Calculated properties

With PBEsol, we obtain for W3MoGeSi7 (Pmm2) (+1.5% shear strain between [001] and [010]) a density of electronic states g(E) within roughly 0.4 eV on either side of the Fermi level of 0.142 states/eV per atom, an E(ε) − E(0) of 1.939 meV atom⁻¹ and a shear stress τ of 3.052 GPa.